Simulation summary

## NH3 on the hfac-covered Ir(211) surface (1.6 hfac nm⁻²), 1.82 nm² cell, hfac: hexafluoroacetylacetonate
RPBE//rev-vdW-DF2 results
remark: the same calculation in rev-vdW-DF2 missed its lab check on clean surfaces
E_ad (negative = bound): -1.25 eV